DFT results

ruarsite (RuAsS) (P21/c) by HSE06 -> calculated least direct gap 1.96 eV, calculated band gap with spin-orbit coupling 1.54 eV; vs measured: optical gap 1.2 eV (arsenopyrite type, 298 K, approximate, diffuse reflectance)
Sc10In3Sb3 (P-62m) by r²SCAN -> shear modulus 52 GPa, Young's modulus 127 GPa
ordered IrSn0.0625Si0.9375 (Cm), Sn as a dilute alloying solute by r²SCAN -> heat of solution of the dopant 0.37 eV, heat of solution of the dopant at saturation 0.58 eV, change of volume by one atom of the dopant 7.7 Å³, binding energy of the dopant with a vacancy 0.45 eV
Mn7As10O18Cl8 (P-1) by r2SCAN+U+rVV10 -> bulk modulus 26 GPa
MnFe4Ga (11-22) surface (P3m1) by r²SCAN -> surface energy 2.07 J/m2
Hf4BN3 (I4/mmm) by r2SCAN+rVV10 -> net magnetic moment 0.00 μB/atom
HfTa5C5 (C2/m), dilute P solute by r²SCAN -> heat of solution of P 0.99 eV, heat of solution of P at saturation 2.41 eV, change of volume by one atom of P 9.0 Å³
ZnZrF6 (R-3) by r²SCAN -> net magnetic moment 0.00 μB/atom
ZnHfF6 (Fm-3m) by r²SCAN -> electronic permittivity by r2SCAN 2.07
LaScAu (P4/nmm) by r2SCAN+rVV10 -> density 8.07 g/cm³, energy above competing phases -10 meV/atom, cohesive energy 4.75 eV/atom, states at Fermi level 0.86 per eV per atom
CoNi2 (Immm), neutral vacancy on the Ni sublattice (V(Ni)) by r²SCAN -> change of the net moment by a vacancy -0.33 μB
CuTl2As (R3m), (0001) surface by r²SCAN -> adsorption energy of O by r2SCAN 1.392 eV, adsorption energy of OOH by r2SCAN 3.70 eV, adsorption energy of O less that of OOH by r2SCAN -2.31 eV